Task: estimate the DFT (r2SCAN) result for ordered W0.25Mo0.75 (space group P4/mmm).
Answer: bulk resistivity at room temperature 6.4 micro-ohm cm